Task: estimate the transition-state theory on optB88-vdW//r2SCAN+rVV10 (no better than guessing on published processes) result for the initial uptake of bis(2,4-dimethylpentadienyl)ruthenium with no inhibitor on bare Cu(111) versus methylated amorphous SiO2 (a model of SiOCH), with 2.8 Si-CH3 and 1.4 OH per nm² (precursor at 10 Pa) (remark: r2SCAN+rVV10 missed its lab check on sticking probabilities; first steps on ideal surfaces, not a film's selectivity; one patch of a glass that a learned potential made; the slab may have a lower form; this approach missed its lab check on selectivity; uptake on Cu(111) may be too high; uptake on SiOCH may be too low).
Answer: log10 of the uptake rate on Cu(111) over that on SiOCH (150 °C) -0.2, log10 of the uptake rate on Cu(111) over that on SiOCH (250 °C) -0.3 and log10 of the uptake rate on Cu(111) over that on SiOCH (350 °C) -0.2